DFT results

Q: What does r²SCAN give for TaNbMoCr in F-43m, cubic?
A: The Re εr at 633 nm wavelength is 3.6 and the imaginary dielectric function ε2(633 nm) is 23.

Q: What does r2SCAN+rVV10 give for TlAgB2Br8 in R-3, rhombohedral?
A: The mean Tl Bader volume is 31.1 Å3, the mean Ag Bader volume is 20.4 Å3, the mean B Bader volume is 4.5 Å3 and the mean Br Bader volume is 32.0 Å3.